First-principles data

Formula & Symmetry & Method & Remark & Density of states within about 0.4 eV of the Fermi energy [states/eV per atom] \\
\hline
TlFeS2 & C2/m, no. 12 & AM05 & not the ground state; doubtful & 0.673 \\